{"formula": "gas-phase dissociative electron attachment e⁻ + GaMe(OH)2 → GaMe(OH)⁻ + OH", "xc": "B2GP-PLYP-D3(BJ)//ωB97X-D3(BJ)", "remark": "not checked against measurements", "0 K thermochemical threshold energy [eV]": 3.19}
{"formula": "gas-phase dissociative ionization e⁻ + SnMeEt → SnEt⁺ + CH3 + 2 e⁻", "xc": "CCSD(T)//ωB97X-D3(BJ)", "remark": "not checked against measurements", "0 K thermochemical threshold energy [eV]": 9.08}
{"formula": "the gas-phase dissociative ionization e⁻ + SiH3SiH → SiH⁺ + SiH3 + 2 e⁻", "xc": "CCSD(T)//ωB97X-D3(BJ)", "remark": "not checked against measurements", "0 K thermochemical threshold energy [eV]": 10.53}
{"formula": "gas-phase electron-impact dissociative ionization SO2Cl + e⁻ → O⁺ + SOCl + 2e⁻", "xc": "ωB97M-V//ωB97X-D3(BJ)", "remark": "not checked against measurements", "0 K thermochemical threshold energy [eV]": 17.35}
{"formula": "e + MoH(CO)5 → CO + MoH(CO)4+ + 2e (dissociative ionization, gas phase)", "xc": "PBE0-D3(BJ)//ωB97X-D3(BJ)", "remark": "not checked against measurements", "0 K thermochemical threshold energy [eV]": 8.88}
{"formula": "formation of the AlH⁺/I⁻ ion pair in electron collisions with free AlHI molecules", "xc": "r2SCAN-D4//ωB97X-D3(BJ)", "remark": "not checked against measurements", "0 K thermochemical threshold energy [eV]": 7.56}
{"formula": "F atom elimination from RuHF2 upon gas-phase electron capture to leave the RuHF⁻ anion", "xc": "ωB97M-V//ωB97X-D3(BJ)", "remark": "not checked against measurements", "0 K thermochemical threshold energy [eV]": 2.83}
{"formula": "the gas-phase dissociative ionization e⁻ + GaH2Br → GaH2 + Br⁺ + 2 e⁻", "xc": "ωB97M-V//ωB97X-D3(BJ)", "remark": "not checked against measurements", "0 K thermochemical threshold energy [eV]": 15.60}
{"formula": "appearance of Mn⁺ from gas-phase MnI under electron impact (co-products: I + 2 e⁻)", "xc": "r2SCAN-D4//ωB97X-D3(BJ)", "remark": "not checked against measurements; includes a large, rough spin-orbit shift", "0 K thermochemical threshold energy [eV]": 9.77}
{"formula": "the gas-phase dissociative electron attachment e⁻ + AlMe2(AsH3) → AlMe(AsH3) + CH3⁻", "xc": "B2GP-PLYP-D3(BJ)//ωB97X-D3(BJ)", "remark": "not checked against measurements", "0 K thermochemical threshold energy [eV]": 2.10}
{"formula": "the gas-phase dissociative electron attachment e⁻ + CF2Br → CF2 + Br⁻", "xc": "B2GP-PLYP-D3(BJ)//ωB97X-D3(BJ)", "remark": "not checked against measurements", "0 K thermochemical threshold energy [eV]": -1.80}
{"formula": "EI fragmentation of gaseous Al(NCO) to Al⁺ (Al(NCO) + e⁻ → Al⁺ + NCO + 2e⁻)", "xc": "PBE0-D3(BJ)//ωB97X-D3(BJ)", "remark": "not checked against measurements", "0 K thermochemical threshold energy [eV]": 11.27}
{"formula": "the gas-phase dissociative electron attachment e⁻ + IrMe3 → IrMe2 + CH3⁻", "xc": "PBE0-D3(BJ)//ωB97X-D3(BJ)", "remark": "not checked against measurements", "0 K thermochemical threshold energy [eV]": 2.73}
{"formula": "gas-phase electron-impact dissociative ionization InH(OH) + e⁻ → H⁺ + In(OH) + 2e⁻", "xc": "CCSD(T)//ωB97X-D3(BJ)", "remark": "not checked against measurements", "0 K thermochemical threshold energy [eV]": 14.41}
{"formula": "gas-phase dissociative electron attachment e⁻ + InHEt → InEt + H⁻", "xc": "ωB97M-V//ωB97X-D3(BJ)", "remark": "not checked against measurements", "0 K thermochemical threshold energy [eV]": 0.71}
{"formula": "the gas-phase dissociative ionization e⁻ + C2F5Cl → C2F5 + Cl⁺ + 2 e⁻", "case": "parent molecule: chloropentafluoroethane", "xc": "ωB97M-V//ωB97X-D3(BJ)", "0 K thermochemical threshold energy [eV]": 16.65}
{"formula": "the gas-phase dissociative ionization e⁻ + NbO2Cl → NbO2 + Cl⁺ + 2 e⁻", "xc": "ωB97M-V//ωB97X-D3(BJ)", "remark": "not checked against measurements", "0 K thermochemical threshold energy [eV]": 17.78}
{"formula": "the gas-phase dissociative electron attachment e⁻ + BCl2(NEtMe) → BCl2 + NEtMe⁻", "xc": "ωB97M-V//ωB97X-D3(BJ)", "remark": "not checked against measurements", "0 K thermochemical threshold energy [eV]": 4.83}
{"formula": "gas-phase dissociative ionization e⁻ + RhCp(CNMe) → Rh(CNMe) + Cp⁺ + 2 e⁻", "case": "CNMe: methyl isocyanide", "xc": "ωB97M-V//ωB97X-D3(BJ)", "remark": "not checked against measurements; a ground state's spin is unsure", "0 K thermochemical threshold energy [eV]": 11.17}
{"formula": "F atom elimination from AsFBr upon gas-phase electron capture to leave the AsBr⁻ anion", "xc": "B2GP-PLYP-D3(BJ)//ωB97X-D3(BJ)", "remark": "not checked against measurements", "0 K thermochemical threshold energy [eV]": 2.96}
{"formula": "gas-phase dissociative ionization e⁻ + NiCpH → NiCp⁺ + H + 2 e⁻", "xc": "r2SCAN-D4//ωB97X-D3(BJ)", "remark": "not checked against measurements", "0 K thermochemical threshold energy [eV]": 9.74}
{"formula": "gas-phase dissociative electron attachment e⁻ + TaF4(NHMe) → TaF3(NHMe)⁻ + F", "xc": "r2SCAN-D4//ωB97X-D3(BJ)", "remark": "not checked against measurements", "0 K thermochemical threshold energy [eV]": 5.14}
{"formula": "gas-phase dissociative electron attachment e⁻ + SnMe3(OMe) → SnMe3 + OCH3⁻", "xc": "PBE0-D3(BJ)//ωB97X-D3(BJ)", "remark": "not checked against measurements", "0 K thermochemical threshold energy [eV]": 1.93}
{"formula": "reaction TaF4(OH)(g) + e⁻ → TaF3(OH)(g) + F⁻(g)", "xc": "B2GP-PLYP-D3(BJ)//ωB97X-D3(BJ)", "remark": "not checked against measurements", "0 K thermochemical threshold energy [eV]": 2.69}